Crystal  Space group  Case  Theory  Remark  Result
K2TlGaF6  R-3  Se substituting for F, 1 in 18  SevenNet-l3i5 (machine-learned potential)  -  energy of substitution 4.39 eV
Ba1 Cl1 O2 Sb1 (100)  Cmcm  5.8 Å thick film  r²SCAN  -  calculated lowest direct band-gap energy E_dir 2.882 eV
Co1 Fe6 Pt1  P4/mmm  -  WC  -  density of states N(E) averaged over approximately EF ± 0.4 eV 0.730 states/eV per atom; electron spin polarization in an energy window around EF -38.75 %; maximum atom-resolved spin moment 2.741 Bohr magnetons
Al3 Hf2 Ru1  R-3m  neutral Hf vacancy, 24-atom simulation cell, with respect to the elemental phases  r²SCAN  -  formation energy 3.08 eV
Ca2 O8 Ru3  P1  vanadium replacing Ru (site 2 of 3), substituted fraction x = 1/6  HSE  -  calculated width of the largest electronic gap close to EF 1.561 eV; calculated energy gap between occupied and unoccupied states 1.561 eV; total spin magnetic moment of the cell 5 Bohr magnetons; maximum atom-resolved spin moment 1.301 Bohr magnetons
Ca2 Cu1 Ni3 Si2  P3m1  -  GGA-PBEsol  -  bulk modulus K 84 GPa
Bi1 C2 Sn1 Y4  P-6m2  -  MACE-MPA-0 (machine-learned potential)  -  GH 39.75 GPa; Young's modulus (Voigt–Reuss–Hill average) 101.1 GPa; C11 136.8 GPa; C12 61.33 GPa; C13 36.26 GPa; C33 127.7 GPa
ZrPt6Zn5  C2/m  -  HISS  -  density of states N(E) averaged over approximately EF ± 0.4 eV 0.184 states/eV per atom
Y2Rh3PdGa4  C222  Ti substituting for Y, 1 in 6  PET-OMat-S (machine-learned potential)  -  energy of substitution 2.26 eV
B2 Ir1 La2 N2 Rh1  P-4m2  -  GGA-PBEsol  without LO-TO splitting  ω_max(Γ) 943 1/cm
Hf3Zr3GaBi2  P-62m  -  GGA-PBEsol  -  C33 149.8 GPa; C44 67.80 GPa; isotropic Poisson ratio (VRH) 0.289; polycrystalline longitudinal sound velocity 4.172 km/s; S-wave velocity of the polycrystalline material 2.273 km/s; elastic Debye temperature θD 270.5 K
VCu2  P6/mmm  -  HSE  doubtful: it includes the strain energy of another functional's geometry  heat of formation 0.16 eV per atom